[DFT-r2SCAN] Zr4InTe8 (R-3m, rhombohedral), neutral Te_i, 26-atom simulation cell: largest host-atom relaxation distance = 0.586 Å